Q: What does DFT (PBE) give for CuAg7O4 (space group #166) (biaxial ε∥ = +1%, (10-10) plane)?
A: The ΔE vs. the undeformed cell is 0.080 meV/atom and the average in-plane stress (σxx + σyy)/2 (tensile > 0) is 0.131 GPa.

Q: What does DFT (PBE) give for a sheet of GaS (+0.8% uniaxial strain in its plane, at right angles to a shortest lattice vector)?
A: The ΔE vs. the undeformed cell is 0.330 meV/atom and the uniaxial stress (tension positive) is 0.615 N/m.

Q: What does PET-OMat-S+D3(BJ) (machine-learned potential) give for ordered W0.25Mo0.75S2 (space group #187) (biaxial ε∥ = +2%, (0001) plane)?
A: The ΔE vs. the undeformed cell is 11.30 meV/atom and the average in-plane stress (σxx + σyy)/2 (tensile > 0) is 5.045 GPa.

Task: estimate the PET-OMat-S (machine-learned potential) result for Rh2Co3Cu3Al8 (space group #25) (+2.25% shear, axes [100] and [010]).
Answer: ΔE vs. the undeformed cell 2.159 meV/atom and τ 2.405 GPa

Q: What does Stillinger-Weber (force field) give for ordered CdS0.75Se0.25 (space group #215) (+2% [110] uniaxial strain, lateral dimensions fixed)?
A: The ΔE vs. the undeformed cell is 3.508 meV/atom and the axial stress under uniaxial loading (tensile positive) is 2.174 GPa.

Task: estimate the MACE-MPA-0+D3(BJ) (machine-learned potential) result for tetragonal BiOBr (space group P4/nmm) (+0.75% uniaxial strain along [100]).
Answer: ΔE vs. the undeformed cell 0.323 meV/atom and axial stress under uniaxial loading (tensile positive) 0.667 GPa

Q: What does MACE-MPA-0+D3(BJ) (machine-learned potential) give for ordered HfS0.5Se1.5 (space group #156) (biaxial ε∥ = -1%, (0001) plane)?
A: The ΔE vs. the undeformed cell is 2.063 meV/atom and the average in-plane stress (σxx + σyy)/2 (tensile > 0) is -1.446 GPa.

Q: What does SevenNet-0 (machine-learned potential) give for CoNi3Si2 (space group #26) (+1.5% shear, axes [100] and [010])?
A: The ΔE vs. the undeformed cell is 0.384 meV/atom and the τ is 0.751 GPa.

Q: What does EAM (force field) give for TaW2 (space group #69) (+2% [100] uniaxial strain)?
A: The ΔE vs. the undeformed cell is 5.595 meV/atom and the axial stress under uniaxial loading (tensile positive) is 5.379 GPa.

Q: What does MACE-MPA-0 (machine-learned potential) give for HfGeSi4N8 (space group Pm) (+0.75% uniaxial strain along [010])?
A: The ΔE vs. the undeformed cell is 0.694 meV/atom and the axial stress under uniaxial loading (tensile positive) is 2.477 GPa.

Q: What does DFT (PBEsol) give for rutile SnO2 (space group #136) (-3% [001] uniaxial strain)?
A: The ΔE vs. the undeformed cell is 11.12 meV/atom and the axial stress under uniaxial loading (tensile positive) is -9.700 GPa.

Task: estimate the MACE-MPA-0 (machine-learned potential) result for In2Al3As4Sb (space group #160) (+1.6% [11-20] uniaxial strain, lateral dimensions fixed).
Answer: ΔE vs. the undeformed cell 2.013 meV/atom and axial stress under uniaxial loading (tensile positive) 1.477 GPa

Q: What does SevenNet-l3i5 (machine-learned potential) give for FeCoPtNi (space group #47) (biaxial ε∥ = +0.8%, (001) plane)?
A: The ΔE vs. the undeformed cell is 1.417 meV/atom and the average in-plane stress (σxx + σyy)/2 (tensile > 0) is 2.263 GPa.

Task: estimate the PET-OMat-S (machine-learned potential) result for ordered In0.625Al0.375N (space group #156) (biaxial ε∥ = +1.6%, (0001) plane).
Answer: ΔE vs. the undeformed cell 6.077 meV/atom and average in-plane stress (σxx + σyy)/2 (tensile > 0) 4.187 GPa

Q: What does EAM (force field) give for NiCu5Al2 (space group R-3m) (-3% biaxial strain in the (11-20) plane)?
A: The ΔE vs. the undeformed cell is 16.66 meV/atom and the average in-plane stress (σxx + σyy)/2 (tensile > 0) is -7.186 GPa.

Task: estimate the DFT (PBEsol) result for a two-dimensional crystal of MoSe2 (strained -0.5% along both in-plane axes).
Answer: ΔE vs. the undeformed cell 0.850 meV/atom and average in-plane stress (tensile positive) -0.735 N/m